Crystal	Case	Theory	Remark	Result
Pt(MeCp)Me3 adsorbed on bare Al(111)	coverage 0.91 per nm², intact	r2SCAN+rVV10	at best metastable, as a reacted form is lower in r2SCAN+rVV10	Δφ upon adsorption -0.11 eV
adsorbed AlH<sub>3</sub>Cl on Al-terminated NiAl(100)	-	rev-vdW-DF2	-	work function change upon adsorption at one adsorbate per 1.0 nm² 0.83 eV; maximum harmonic vibrational wavenumber of the adsorbate 1555 cm^-1
PDMAT on a bare Ti(0001) slab	not dissociated, surface concentration 0.84E14 cm-2	r2SCAN+rVV10	partly dissociated, with a bond stretched by over 18%; may include a change of the slab's magnetic state; the slab's magnetism is unchecked; the slab's magnetism is probably much exaggerated; at best metastable, as a reacted form is lower in r2SCAN+rVV10	Δφ upon adsorption -1.19 eV; size of the Hirshfeld-partitioned spin moment on the adsorbed species 0.93 μ_B
HN(CH3)2 adsorbed on Al-terminated γ-TiAl(110) precovered with 8.8 C per nm²	1.37 nm² cell	rev-vdW-DF2	the surface itself rearranges; the layer rearranges into a lower form than its reference; the layer has a lower arrangement that the search missed; may include a further rebuilding of the surface; the layer is metastable	work function shift upon adsorption -0.88 eV; maximum harmonic vibrational wavenumber of the adsorbate 3040 cm^-1